Calculated properties

Crystal	Theory	Remark	Thermochemical threshold E_th(0 K) [eV]
the gas-phase dissociative electron attachment e⁻ + Zr(NMe2)(OH) → Zr(NMe2)⁻ + OH	r2SCAN-D4//ωB97X-D3(BJ)	not checked against measurements; a ground state's spin is unsure	4.91